Simulation summary

Calculations on Cl substituting for Ni at the coincidence interface of NiAl(110) with bcc Ta(110) (solute coverage 1 atom per 0.70 nm², 2:3 coincidence cell, 0° rotation, Ta strained 0.1% and 0.1%) with GGA-PBEsol (remark: not checked against measurements; an idealized interface, with no sites tried inside the Ta; the solute relaxes over 1 Å off that site) yield a min E_seg vs. substitutional solute in bulk NiAl (E_seg < 0: segregation favored) of -1.68 eV.

Calculations on an O atom (bonded to 1 In, 2 Ga and 1 Zn; 3.58 Å from the defect) at an O vacancy (charge 0; the missing O was bonded to 2 Ga and 1 Zn; nearest metals Zn at 1.4 Å, Ga at 1.6 Å, Ga at 2.6 Å, Ga at 3.2 Å and Zn at 3.5 Å) in a-InGaZnO4 obtained at a quenching rate of 3 K ps⁻¹ with r²SCAN (remark: not checked against measurements; a learned potential made the glass; with the core hole its sign may differ) yield an initial-state ΔBE(O 1s) vs. the O mean in the defect-free film of 0.20 eV and an initial-state O 1s core-level shift (CLS) from the same atom's binding energy in the pristine structure of 0.21 eV.

With CCSD(T)//ωB97X-D3(BJ), we obtain for the process MnO3Cl(g) + e⁻ → MnO3(g) + Cl⁺(g) + 2e⁻ (remark: not checked against measurements; some of this molecule's thresholds have a large triples correction; spin-contaminated) a thermodynamic threshold (T = 0 K) of 15.96 eV.

With GGA-PBEsol, we obtain for NaHg (Cmcm) (r2SCAN structure, axes c < a < b) a Fermi velocity averaged over the Fermi surface of 8.73 ×10⁵ m/s.

Calculations on the aqueous reaction H2O + H10OSi5 (SMILES O[SiH]1[SiH2][SiH2][SiH2][SiH2]1) → SiH(OH)2(SiH2SiH2SiH2SiH3) (un-ionized molecules at 1 M in pure water, without explicit solvation) with ωB97M-V/SMD//B3LYP-D4 (remark: checked against only a few measurements) yield a free energy of reaction ΔGr (T = 25 °C) of -90.4 kJ/mol and an electronic reaction energy of -114.3 kJ/mol.

Calculations on the reaction Mo(CH2CHCH2)Cp(CO)2* + O* → Mo(CH2CCH2)Cp(CO)2* + OH* on Mo(111) with RPBE//rev-vdW-DF2 (remark: this method puts whole depositions too far uphill) yield a reaction energy with each species adsorbed separately of -1.13 eV.

With r2SCAN-D4//ωB97X-D3(BJ), we obtain for dissociative electron attachment to gas-phase Mo(C2H4)(CO)2 producing Mo(CO)2⁻ and C2H4 (remark: not checked against measurements) a thermodynamic threshold (T = 0 K) of 0.60 eV.

Calculations on the third intermediate in the aqueous cleavage of the Si-O bond of SiF3-OSi(OH)F2 (a cluster model of SiO2) by F⁻ (3 further explicit waters, etchant at 1 mol/L, associative path; at this point: adduct) with B3LYP-D4/C-PCM yield a Si–O_LG distance (LG: leaving group) of 2.276 angstrom.

With r2SCAN molecular dynamics, we obtain for one impact of a neutral 75 eV Ar atom on clean (111)-oriented copper surface (perpendicular incidence, nominal impact point 0.1 Å from the topmost Cu, incidence axis 0.10 Å from Cu in the top layer and 1.36 Å from Cu 2.1 Å below that layer, Ts = 0 K) (remark: the pseudopotentials make the closest collision's repulsion too high; one trajectory, not a mean) a final kinetic energy of the remaining atoms after 190 fs of 15.97 eV, a potential-energy increase ΔEp in the final frame, at 190 fs of 22.57 eV and an energy lost to the surrounding solid (modeled as damping) by the end of the simulation at 190 fs of 29.04 eV.

With ωB97M-V/SMD//B3LYP-D4, we obtain for the second transition state in the aqueous cleavage of the In-O bond of [In(OH)3-OSi(OH)3]⁻ (a cluster model of a silicate of In) by HCl (3 further explicit waters, etchant at 1 mol/L, its parts already together, a path on which the metal first binds the new group; at this point: 2 H transfers) an In-O WBO (bond to leaving group) of 0.35, an IAO partial charge of the central In of 1.45 e and an IAO-derived partial atomic charge on the O being displaced of -1.05 e.

With optB88-vdW//rev-vdW-DF2, we obtain for SiClI* → SiCl* + I* on the Si-terminated (10-11) surface of hexagonal MoSi2 (remark: not checked against measurements; the surface itself rearranges) a reaction energy with each species adsorbed separately of -0.46 eV.

Calculations on Hf0.5Zr0.5O2:Ce (6.25 cat%) in the monoclinic P21/c phase (relaxed lattice parameters and positions (zero stress), one Hf15Zr15Ce2O64 SQS, no configurational averaging) with r2SCAN+rVV10 yield an effective coordination number of O of 3.4 and a mean bond length at O sites of 2.143 angstrom.

Calculations on the reaction MoCl5 → MoCl4* + Cl* at a full inhibitor layer of butanal (bound by butanal → C4H7O* + ½ H2; 3.8 per nm²) on Ru (0001), bare (1.57 nm² periodic slab, gas held at 10 Pa) with transition-state theory on rev-vdW-DF2//r2SCAN+rVV10 (remark: not checked against measurements; a higher saddle may lie on the way; from a constrained structure, not a true saddle; the adsorbed precursor is ionized, so this holds only at about one per cell; the inhibitors move aside, over an unknown barrier; the top may be a constrained point on the way into the layer; with estimated vibrations) yield a lg(k/s⁻¹) for the reaction starting from the adsorbed state, 400 °C of 10.7.

Calculations on HfCl4/Cl/Si0.5Ge0.5(100)-(2×1) with 1 ML Cl, i.e. one Cl per surface dimer atom (0.82 intact molecules per nm²) with r2SCAN+rVV10 (remark: one random arrangement of the alloy) yield a Bader net charge on the adsorbed molecule or its fragments of 0.00 e and an E_vac(after adsorption) − E_vac(before adsorption) of 0.18 eV.

With RPBE//rev-vdW-DF2, we obtain for the reaction IrCp(CO)2(g) + 5/6 O3(g) → Ir(s) + 5/6 CpH(g) + 17/6 CO(g) + 5/6 O2(g) (remark: this method missed its lab check, putting depositions too far uphill) a ΔEel for the reaction of -0.78 eV, a ΔG at 200 °C with each gas at 1 bar of -2.83 eV, a ΔG at 300 °C with each gas at 1 bar of -3.23 eV and a ΔG at 400 °C with each gas at 1 bar of -3.61 eV.

Calculations on O at 3.2 atoms per nm² sandwiched by CsCl-type IrAl(110) on either side (bottom-to-top order, close-packed directions parallel) with RPBE (remark: the same calculation in r2SCAN missed its lab check; an idealized interface; the parted faces rebuild) yield a W_sep (weakest cleavage plane) of 2.97 J/m².

With r2SCAN (VASP), we obtain for Li interstitial at the (111) intrinsic stacking fault in GaP (F-43m, #216) (q = +1) (remark: not checked against measurements; uncertain by about 0.005 eV from the potential step across the fault) a minimum segregation energy over sites in the planar fault, for the side of the polar fault on which the defect has the lower energy, negative if bound to the fault of -0.005 eV and a dopant segregation energy at the most favorable site near the fault, taken from the side of the polar fault with the lower dopant energy, negative values meaning segregation is favored of -0.011 eV.

Calculations on the reaction AlCl3* → Al vacancy + AlCl3(g) at a top Al atom (originally bonded to 2 O and 2 F) on amorphous Al2O3 with 7.2 F/nm² (cell area 1.11 nm²) with ωB97M-V//r2SCAN+rVV10 (remark: not checked against measurements; a state may be metastable; one patch of a glass that a learned potential made; the surface is metastable, as it has a lower form) yield an E_des of the etch product of 2.13 eV.

Calculations on a C atom (in C2H5S; bonded to 2 H, C and S) of the adsorbed product of the step OH* + EtSH → SEt* + H2O on hydroxylated wurtzite ZnO(0001) (5.6 bridging OH/nm²) (surface coverage 0.92 nm⁻²) with PBEsol ΔSCF on r2SCAN+rVV10 geometries (remark: not checked against measurements; the slab has an unscreened polarization field; the product may have lower forms) yield a core-level C 1s binding-energy shift (relative to C bonded to 2 H, C and S in gaseous EtSH) of -2.73 eV.

Calculations on a neutral Os atom interacting with a neutral Pt atom in vacuum (most stable electronic state found, E = 0 for the dissociated atoms) with scalar-relativistic ωB97M-V (remark: not checked against measurements; lacks spin-orbit coupling, which matters here) yield an interaction energy at a separation of 1.8 Å of 3.274 eV, an interaction energy at a separation of 2 Å of -1.241 eV and an interaction energy at a separation of 2.2 Å of -2.558 eV.

Calculations on gaseous Al(SiMe3)Cl2 (name: dichloro(trimethylsilyl)aluminium) with ωB97X-D3(BJ) yield a Hirshfeld partial charge on aluminum of 0.42 e, a Hirshfeld charge on the trimethylsilyl ligand of 0.03 e and a Hirshfeld charge q(Cl) per atom of -0.22 e.

With HSE06 on r2SCAN geometries, we obtain for an O atom (bonded to 3 In and 1 Ga; 3.21 Å from the defect) at interstitial H (charge -1; as H on metal; nearest metals In at 1.8 Å, In at 1.9 Å, Ga at 3.1 Å, Ga at 3.3 Å and In at 3.3 Å) in amorphous multicomponent oxide with In, Ga and Zn cations in a mole ratio of 10:1:1 (remark: such values missed their lab check; a learned potential made the glass; usually not the lowest form at this charge; includes a lasting rearrangement of the glass; the sign means little, as η is near 1) a ¹⁷O quadrupolar coupling constant C_Q of -2.58 MHz.

With rev-vdW-DF2, we obtain for CH4 on the mixed hafnium/nitrogen-terminated HfN (100) surface (remark: this method missed its lab check on binding energies; the program warned about an electronic state) an adsorption Gibbs free energy ΔG_ads(T, p) at T = 200 °C and p = 10 Pa, harmonic approximation of 0.71 eV, an adsorption Gibbs free energy ΔG_ads(T, p) at T = 300 °C and p = 10 Pa, harmonic approximation of 0.89 eV and an adsorption Gibbs free energy ΔG_ads(T, p) at T = 400 °C and p = 10 Pa, harmonic approximation of 1.07 eV.

Calculations on interfacial Cl in the Rh(111)/bcc-Ta(110) coincidence-lattice supercell (solute coverage 1 atom per 0.75 nm², 6:5 coincidence cell, 19.5° rotation, Ta strained -0.4% and -2.4%) with RPBE (remark: the same calculation in r2SCAN missed its lab check; an idealized interface, with no sites tried inside the Ta; the conductor would break within itself first) yield a free-surface minus interface segregation energy per solute atom (Rice-Wang, negative = embrittling), with the solute on the Rh fracture surface of -3.99 eV.

Calculations on gaseous Mo(PH3) (name: (phosphine)molybdenum) with binary-encounter-Bethe (BEB) theory on Hartree-Fock orbitals with an ωB97M-V threshold (remark: not checked against measurements; Hartree-Fock's electronic state may differ from DFT's; a species has a lower, rearranged form) yield a total ionisation cross section σ_ion for 50 eV electrons of 11.5 Å², a total ionisation cross section σ_ion for 70 eV electrons of 11.4 Å², a total ionisation cross section σ_ion for 100 eV electrons of 10.6 Å², a total ionisation cross section σ_ion for 200 eV electrons of 7.94 Å², a total ionisation cross section σ_ion for 500 eV electrons of 4.50 Å² and a total ionisation cross section σ_ion for 1000 eV electrons of 2.69 Å².

With r²SCAN, we obtain for S at a vacancy trap on the Ti sublattice of AlTi (P4/mmm, #123) (S coordinated by 4 Ti and 8 Al, vacancy formation energy included, S referenced to S2 gas and removed Ti to elemental Ti) (remark: not checked against measurements; run without spin, though r2SCAN would give the crystal moments) an energy of solution ΔE_sol (ZPE not included) of -0.31 eV and an E_sol (with ZPE) of -0.30 eV.

Calculations on the reactant complex of the gas-phase reaction Ru(C2H5)Cp(CO)2 + Si(OH)4 → Ru(OSi(OH)3)(C2H5)(CO)2 + CpH (singlet; second reactant: a molecular model of a silanol, in a model with no Si-H; surface modeled: silica) with ωB97X-D3(BJ) yield a distance between the H and C atoms that become bonded in the reaction of 2.84 angstrom and a H-C Mayer bond order (bond formed by the reaction) of 0.02.

With HSE06 (relaxed in HSE06), we obtain for one absorbed water molecule (undissociated or split into a hydroxyl pair) in an amorphous oxide with cation ratio In:Ga:Zn = 3:2:1 (at a site beside a void where it rests at charge 0 as two hydroxyls, with O bonded to Ga at 1.88 Å, In at 2.24 Å, and O bonded to Ga at 1.98 Å, In at 2.19 Å, In at 2.37 Å, Fermi level at the conduction band minimum, against water vapour) (remark: a learned potential made the glass; not checked against measurements, and a related check on crystals missed; without dispersion; one site in one model) a formation energy in charge state 0 of -1.07 eV.

With r2SCAN + Boltzmann transport, we obtain for Heusler MgNi2Sn (remark: this method missed its lab check) a phonon-limited electrical resistivity at 295 K of 8.48 uOhm cm, a phonon-limited electrical resistivity at 373 K of 10.8 uOhm cm and a phonon-limited electrical resistivity at 673 K of 19.7 uOhm cm.

Calculations on gas-phase ligand exchange between Rh(CH2CHCH2)3 and AlI3 to form Rh(CH2CHCH2)2I and Al(CH2CHCH2)I2 with transition-state theory with Eckart tunneling on PW6B95-D3(BJ)//ωB97X-D3(BJ) (remark: not checked against measurements; overstated, as the saddle lies below the reactants) yield a log10 of the bimolecular rate constant in cm³/(molecule·s) at 100 °C (high-pressure limit) of -13.0, a log10 of the bimolecular rate constant in cm³/(molecule·s) at 200 °C (high-pressure limit) of -12.0, a log10 of the bimolecular rate constant in cm³/(molecule·s) at 300 °C (high-pressure limit) of -12.2 and a log10 of the bimolecular rate constant in cm³/(molecule·s) at 400 °C (high-pressure limit) of -12.8.

With ωB97X-D3(BJ), we obtain for gaseous B(NHMe)3⁺ (doublet, cation of: tris(methylamino)borane) a Hirshfeld partial charge on boron of 0.24 e, a least positive Hirshfeld charge on one methylamido ligand of 0.14 e, a most positive Hirshfeld charge on one methylamido ligand of 0.51 e, a B Hirshfeld spin population of 0.01, a lowest Hirshfeld spin population on one methylamido ligand of 0.12 and a highest Hirshfeld spin population on one methylamido ligand of 0.78.

Calculations on a Zn atom (bonded to 4 O; to 5 O without the defect; 3.82 Å from the defect) at an O vacancy holding one H (charge -1; as H on metal; the missing O was bonded to 3 Ga; nearest metals Ga at 1.8 Å, Ga at 2.2 Å, Ga at 2.4 Å, Ga at 2.8 Å and Zn at 3.2 Å) in amorphous multicomponent oxide with In, Ga and Zn cations in a mole ratio of 1:4:1 with HSE06 on r2SCAN geometries (remark: such values missed their lab check; a learned potential made the glass; it may ionize in a larger cell; metals trap two of the electrons, and in HSE06 such forms are almost never as stable as charge +1) yield a C_Q(⁶⁷Zn) of -9.6 MHz.